Computed values

1. AgCuHgGeS4 (space group I-4): DFT (r2SCAN) enthalpy of formation -0.35 eV atom⁻¹
2. Ca$_{4}$PbTe$_{5}$ (space group #139): AM05 (remark: doubtful: it includes the strain energy of another functional's geometry) enthalpy of formation -1.36 eV atom⁻¹
3. Zr$_{5}$Te (space group #12): r2SCAN+SOC (remark: doubtful: it includes the strain energy of another functional's geometry) enthalpy of formation -0.26 eV atom⁻¹
4. TiAuZnIn (space group F-43m): PET-OMAD-S (machine-learned potential) enthalpy of formation -0.16 eV atom⁻¹
5. Na$_{2}$AlH$_{5}$ (space group #123): vdW-DF3-opt1 enthalpy of formation -0.21 eV atom⁻¹
6. Hf$_{3}$Se (space group #63): r2SCAN+rVV10 enthalpy of formation -0.67 eV atom⁻¹
7. ScCo$_{2}$Hf (space group #225): DFT (r2SCAN) enthalpy of formation -0.42 eV atom⁻¹
8. BaCd$_{2}$O$_{3}$ (space group #71): DFT (r2SCAN) enthalpy of formation -1.69 eV atom⁻¹